DFT results

The (1 1 0) surface plane of cubic zirconium mononitride (11.4 Å film) was studied in rev-vdW-DF2, where its electron work function equals 3.1 eV. Experiment gives ZrN (Fm-3m) a work function of 3.9 eV.
Ir substituting for Pt in Pt2B [P63/mmc] (6.25% Ir) was studied in DFT-LDA, where its near-Fermi-level density of states (DOS, window half-width ≈ 0.4 eV) equals 0.525 states/eV per atom.
The (1 0 0) surface plane of RuHfSr₂O₆ [#87] (8.4 Å film) was studied in GGA-PBEsol, where its electron work function equals 4.3 eV.
A neutral vacant nitrogen site (Va(N)) (site 7 of 8) in SiGe₅N₈ [#6] (28-atom cell, from the pure elements) was studied in SevenNet-l3i5 (machine-learned potential), where its E_form equals 3.8 eV.
Within GGA-PBE, ScInCd2Al2O8 [Pm] is found to have an average distance d_avg from Sc to the 6 nearest atoms of 2.167 Å and an average distance d_avg from In to the 6 nearest atoms of 2.213 Å.
The (100) surface of Zr2O2STe [P21] (17.4 Å film) was studied in HSE06@PBE, where its computed VBM–CBM gap equals 2.1 eV.
The (001) surface of Fe2Mn [I4/mmm] (5.3 Å film) was studied in r2SCAN meta-GGA (remark: doubtful), where its electron work function equals 4.9 eV.
Ta substituting for Ti (site 2 of 6) in Zr2Ti3 [Cm] (1 in 18) was studied in r2SCAN meta-GGA (remark: doubtful: the average over energy may be far from the value at the Fermi level itself, and can even change the other way), where its near-Fermi-level density of states (DOS, window half-width ≈ 0.4 eV) equals 1.134 states/eV per atom.